Task: estimate the PBEsol result for P replacing S (P_S) (site 2 of 2) in BiNb2SbS4 (space group P-3m1, No. 164) (1 in every 16 substituted) (remark: doubtful: it includes the strain energy of another functional's geometry).
Answer: substitution energy 1.34 eV

Task: estimate the PBEsol result for a neutral Mn antisite on the Co site (Mn_Co) (12-fold site) in Mn2Co21B6 (manganese cobalt boride) (space group Fm-3m, No. 225) (calculated in a cell of 29 atoms).
Answer: density of states within about 0.4 eV of the Fermi level 1.229 states/eV per atom, spin polarisation near the Fermi level -25.75 %, net spin moment of the cell 28.51 μB and largest spin moment on one atom 2.844 μB

Task: estimate the LDA result for a (001)-oriented surface of monoclinic ZrO2 (t_film = 8.0 Å) (remark: doubtful: it includes the strain energy of another functional's geometry).
Answer: surface energy 1.70 J/m²
Measurements on ZrO2 (monoclinic, P21/c) find a mean surface energy of 1.9 J/m² (surface enthalpy, derived from experimental data).

Q: What does RPBE give for Au substituting for Hg (site 1 of 3) in Cd3Hg3STe5 (space group Cm) (1 in 9) (remark: doubtful: it includes the strain energy of another functional's geometry)?
A: The substitution energy is 1.43 eV.

Task: estimate the HSE06@PBE result for an isolated sheet of SiP.
Answer: theoretical band gap 2.58 eV

Q: What does SevenNet-l3i5 (machine-learned potential) give for a (111)-oriented surface of Co (space group Fm-3m, No. 225) (t_film = 12.0 Å)?
A: The surface energy is 1.88 J/m².
In the lab, Co (Fm-3m) shows a mean surface energy of 2.282 J/m² (high temperature, near melting point).

Q: What does vdW-DF-cx give for a (100)-oriented surface of Ru-Cu-Al compound RuCuAl4 (space group I422, No. 97) (t_film = 12.0 Å)?
A: The work function is 4.26 eV.

Task: estimate the r2SCAN result for ordered Mg0.25Zn0.5Cd0.25O (space group Pm, No. 6).
Answer: density 5.332 g/cm³, mean distance to the nearest neighbour 1.992 Å, lattice constant a 5.364 Å, lattice constant b 3.314 Å, lattice constant c 5.808 Å and β of the conventional cell 90.72 °